When a neutral O interstitial in Pd6AgSb (space group P4/mmm) (32-atom cell) is calculated with PBEsol, the DOS within ~0.4 eV of E_F is 0.732 states/eV per atom.